First-principles data

* BaSbO3 [#12]: DFT-PBEsol formation energy -2.2 eV per atom
* Co2CuSn4 [C2/m]: DFT (r2SCAN) formation energy 0.3 eV per atom
* CoNi2InSb [P3m1]: vdW-DF-cx formation energy 0.1 eV per atom
* Ba2UMnO6 [#225]: DFT-PBEsol formation energy -2.9 eV per atom
* CsCa2BiO5 [#71]: MACE-MPA-0 (machine-learned potential) formation energy -2.1 eV per atom
* Pr2PdZnO6 [#148]: DFT (r2SCAN) formation energy -2.4 eV per atom
* Ag2CdSnTe4 [I-42m]: rVV10 (remark: doubtful: it includes the strain energy of another functional's geometry) formation energy -0.1 eV per atom
* Ta4SnC2Se [#187]: DFT (r2SCAN) formation energy -0.5 eV per atom
* CaLaAg2Pb2 [#164]: DFT (LDA) formation energy -0.5 eV per atom
* Sc3Te2Se2 [#12]: PET-OMat-S (machine-learned potential) formation energy -1.5 eV per atom
* CuCr2S4 [#12]: DFT-PBEsol (remark: not the ground state) formation energy -0.6 eV per atom
* Pd8Zn2Pb [#12]: BEEF-vdW (remark: doubtful: it includes the strain energy of another functional's geometry) formation energy -0.3 eV per atom
* CoRuNiSi6 [#156]: DFT-PBEsol formation energy -0.5 eV per atom
* Hg6Se5Te [P-3m1]: hybrid DFT (HSE06) (remark: doubtful: it includes the strain energy of another functional's geometry) formation energy -0.1 eV per atom
* TiRuPtZn [#216]: OFR2 (remark: doubtful: it includes the strain energy of another functional's geometry) formation energy -0.7 eV per atom
* YNbSe4 [#88]: MACE-MPA-0+D3(BJ) (machine-learned potential) formation energy -1.0 eV per atom